First-principles data

Ni5Ga2Sb (space group I4/mmm), neutral Sb-on-Ga antisite, 32-atom cell, from the pure elements by DFT-PBEsol → formation energy 1.67 eV
HfMo2CrN4 (space group Pm), neutral Cr antisite on the Hf site (site 2 of 2), 32-atom cell, from the pure elements by MACE-MPA-0 (machine-learned potential) → formation energy 1.15 eV
MgLa2Ge2 (space group P4/mbm), neutral La interstitial, 30-atom cell, from the pure elements by MACE-MPA-0 (machine-learned potential) → formation energy 2.61 eV
Rb2KAu3Bi2 (space group R-3m), neutral native Au interstitial, 32-atom cell, from the pure elements by vdW-DF2 (remark: doubtful: it includes the strain energy of another functional's geometry) → formation energy 1.03 eV
GaAl5As2Sb4 (space group P3m1), neutral As vacancy (site 2 of 2), 48-atom cell, from the pure elements by hybrid DFT (HSE06) (remark: doubtful: it includes the strain energy of another functional's geometry) → formation energy 4.33 eV
Pd3Cu5 (space group Cmmm), neutral Cu vacancy (site 3 of 3), 32-atom cell, Pd-rich by hybrid DFT (HSE06) (remark: doubtful: it includes the strain energy of another functional's geometry) → formation energy 0.95 eV
Sr2Au4CuSi3 (space group P-4m2), neutral Cu antisite on the Au site (site 1 of 3), 30-atom cell, from the pure elements by DFT-PBEsol → formation energy 0.46 eV
Cu3In7 (space group Im-3m), neutral Cu vacancy defect, 40-atom cell, Cu-rich by PET-OMat-S (machine-learned potential) → formation energy 0.10 eV
Y4Au3Zn (space group Pmm2), neutral Y antisite on the Au site (site 2 of 3), 32-atom cell, from the pure elements by PET-OMat-S (machine-learned potential) → formation energy 2.86 eV
Ca2RhPdSn4 (space group Amm2), neutral Sn antisite on the Pd site, 32-atom cell, from the pure elements by r²SCAN+SOC (remark: doubtful: it includes the strain energy of another functional's geometry) → formation energy 2.21 eV
MgHf2Ga9 (space group P4/mmm), neutral Ga antisite on the Hf site, 24-atom cell, from the pure elements by DFT-PBEsol → formation energy 1.82 eV
PdAg5Sn2 (space group P3m1), neutral Sn interstitial, 32-atom cell, from the pure elements by r²SCAN-L (remark: doubtful: it includes the strain energy of another functional's geometry) → formation energy 3.36 eV
Ir7In (space group Fm-3m), neutral Ir antisite on the In site, 32-atom cell, In-rich by LAK (remark: doubtful: it includes the strain energy of another functional's geometry) → formation energy -0.17 eV
SrAu3Sn3 (space group Pmmn), neutral Au vacancy defect (7-fold site), 28-atom cell, from the pure elements by hybrid DFT (HSE06) (remark: doubtful: it includes the strain energy of another functional's geometry) → formation energy 0.88 eV
Ga8TeSe5S2 (space group P3m1), neutral Se vacancy defect (site 5 of 5), 48-atom cell, from the pure elements by r²SCAN+D3(BJ) → formation energy 3.28 eV
Sr3PbTe4 (space group Pmmm), neutral Te interstitial, 32-atom cell, from the pure elements by DFT (r2SCAN) → formation energy 2.21 eV
CuHgInTe3 (space group Cm), neutral native Te interstitial, 36-atom cell, from the pure elements by r²SCAN+rVV10 → formation energy 1.86 eV
BaCaHf2O6 (space group Imm2), neutral O vacancy (site 3 of 3), 30-atom cell, from the pure elements by MACE-MPA-0+D3(BJ) (machine-learned potential) → formation energy 6.61 eV
Mg3PtPd2Zn3 (space group P-62m), neutral O interstitial, 27-atom cell, from the pure elements by DFT-PBEsol → formation energy -2.14 eV
KICl2 (space group R-3m), neutral native I interstitial, 28-atom cell, from the pure elements by DFT (r2SCAN) → formation energy 0.59 eV
RbYTl2Cl6 (space group R3), neutral Cu interstitial, 30-atom cell, from the pure elements by DFT-PBEsol → formation energy 2.65 eV
HfTi2Ge2 (space group P4/mbm), neutral C interstitial, 30-atom cell, from the pure elements by vdW-DF2 (remark: doubtful: it includes the strain energy of another functional's geometry) → formation energy 0.12 eV
heterogenite-3R (HCoO2), neutral H vacancy defect, 64-atom cell, from the pure elements by r²SCAN+rVV10 (remark: doubtful: the cell's symmetry or starting geometry may have kept it from a lower structure) → formation energy 1.96 eV
Sc4Rh2PdZn (space group R-3m), neutral Rh antisite on the Pd site, 32-atom cell, from the pure elements by GAM (remark: doubtful: it includes the strain energy of another functional's geometry) → formation energy -0.50 eV